- a-In–Ga–Zn–O with cation ratio In:Ga:Zn = 3:1:1, O atom (bonded to 1 In, 1 Ga and 2 Zn; 3.40 Å from the defect) at an O vacancy with one H 2.8 Å away (charge -1; as H on metal; the missing O was bonded to 3 In; the metals nearest to the vacant site are In at 1.6 Å, In at 1.8 Å, In at 2.3 Å, In at 3.2 Å and Ga at 3.6 Å): r2SCAN meta-GGA (remark: such values missed their lab check; a learned potential made the glass; it may ionize in a larger cell; metals trap two of the electrons, and in HSE06 such forms are almost never as stable as charge +1) ¹⁷O quadrupolar coupling constant C_Q 2.32 MHz, EFG tensor asymmetry 0.74
- gaseous Mo(EtCp), name: (ethylcyclopentadienyl)molybdenum: binary-encounter-Bethe (BEB) theory on G0W0 levels//ωB97X-D3(BJ) (remark: not checked against measurements) maximum total electron ionization cross section σ_max 26.1 Å², electron energy at which the ionization cross section peaks 66 eV
- bare α-Al2O3(1-102), Cl atom (bonded to Hf) of intact adsorbed HfCl4, coverage 0.82 per nm²: r²SCAN+rVV10 chlorine–hafnium bond length 2.35 Å, vertical distance above the highest heavy atom of the adsorbate-free surface 4.1 Å
- V_O near the HfSiO4/Si(001) interface, 0.9 Å into the amorphous HfSiO4 from interface 1, the upper (001) face of Si against HfSiO4, total charge 0, reaction: Si-Si + H2 → Si-H + H-Si: r²SCAN + harmonic transition-state theory (remark: one path at one site in one model; only H's modes are counted; no tunnelling; not checked against measurements) k_H/k_D for the forward reaction at 125 °C 2.4, k_H/k_D for the forward reaction at 400 °C 2.2, hydrogen/deuterium rate ratio of the back reaction at 125 °C 3.0, hydrogen/deuterium rate ratio of the back reaction at 400 °C 2.1
- first transition state in the aqueous cleavage of the Si-P bond of SiH2(OH)-PH2 (a cluster model of phosphorus-doped silicon) by OH⁻ with N(CH3)4⁺, 3 further explicit waters, etchant at 1 mol/L, its parts already together, associative path; at this point: Si-O forms and H transfer: B3LYP-D4/C-PCM distance between the central Si and the leaving P 2.267 Å, abs(ν_imag) 139 cm^-1, bond-forming Si–O distance 2.494 Å, ∠(incoming group···central atom–leaving group) 80 °
- Mg3CdTe4 (space group No. 215), lithium substituting for cadmium, ordered alloy: r²SCAN+rVV10 unpaired-electron count n_unp at a net charge of 0 1, unpaired-electron count n_unp at a net charge of -1 0.0
- oxygen vacancy with added chlorine near the interface between HfO2 and (001) silicon, 0.3 Å into the amorphous HfO2 from interface 1, the upper (001) face of silicon against HfO2: HISS (remark: one site in one model; the defect moves or rebonds away from this site; includes a wider rearrangement of the stack; not checked against measurements) binding energy of Cl relative to a free Cl atom (positive if bound), charge state +1 before and after binding 4.96 eV
- the aqueous oxidation of the Si-Si bond of SiF3-SiH3 (a cluster model of silicon) by H2SO5, 3 further explicit waters, etchant at 1 mol/L, its parts already together, multistep oxidation: B3LYP-D4/C-PCM (remark: this method missed its lab check) rise in G at 25 °C evaluated between the same two points as the ωB97M-V barrier 58.6 kJ mol⁻¹
- a-In–Ga–Zn–O with cation ratio In:Ga:Zn = 1:3:6, Ga atom (bonded to 4 O; 2.44 Å from the defect) at interstitial H (charge +1; as a hydroxyl; nearest metals Ga at 2.4 Å, Ga at 2.5 Å, Zn at 2.8 Å, In at 3.4 Å and Zn at 3.5 Å): HSE06 on r²SCAN geometries (remark: such values missed their lab check; a learned potential made the glass) quadrupole interaction constant C_Q of the ⁷¹Ga nucleus 21.3 MHz
- zincblende SiGe (space group No. 216), fluorine–phosphorus defect pair (F_{i}–P_{Ge}), an ordered alloy, charge 0, C3v symmetry, atom: the defect's P, with 4 Si as neighbours: r2SCAN meta-GGA highest single-atom vibrational wavenumber with all other atoms frozen 321 cm^-1, Einstein wavenumber along the intermediate principal axis (all other atoms fixed) 321 cm^-1, Einstein wavenumber along the softest principal axis (all other atoms fixed) 260 cm^-1
- Mo3Si (space group No. 223), N_{i} diffusion: r2SCAN meta-GGA (remark: not checked against measurements) migration barrier for 3D diffusion without ZPE correction 0.75 eV, activation barrier for 3D migration including zero-point vibrational energy 0.72 eV
- NH2/OH/NH-terminated a-Si2N2O (1.7, 3.4 and 3.4 groups/nm², respectively), etch step (*N)(*O)2Si(NH2) + HF(g) → (*O)2SiF(NH2) + *NH (HF breaking the Si-N back bond), at the Si atom initially bonded to two O (1.63, 1.64 Å) and two N (1.71, 1.72 Å), 1.72 Å bond cleaved, 1.18 nm² surface cell: RPBE//r²SCAN+rVV10 (remark: r2SCAN+rVV10 missed its lab check on barriers; a lower path may exist; its edge-sharing tetrahedra may be unusually reactive; one patch of a glass that a learned potential made; one site of one small amorphous model; the surface is metastable, as it has a lower form) activation barrier relative to the adsorbed reactants 1.43 eV, E(TS) − E(separated reactants) 0.82 eV, energy barrier for the reverse reaction 0.94 eV